[DD-PBE0 on HSE06 geometries] 4H-carborundum, N–N defect pair (Nᵢ–Nᵢ), 4H polytype, charge -1, spin 1/2, about C1 symmetry (remark: this charge is never the stable one): integrated spin density summed over all C sites = 0.39 electrons, integrated spin density summed over all N sites = 0.43 electrons, integrated spin density summed over all Si sites = 0.19 electrons